Simulation summary

| Compound | Case | Theory | Remark | Binding energy (positive if bound) relative to interstitial F 3.8 Å into the amorphous SiO2 (Fermi level at the VBM of amorphous InGaZnO4) [eV] |
|---|---|---|---|---|
| near-interfacial V_O defect with one F atom added, a-SiO2 on a-InGaZnO4 | a-InGaZnO4 side of interface 1, d = 0.8 Å | DFT-HSE06 | one site in one model; a lower structure may be missing; not checked against measurements | 2.86 |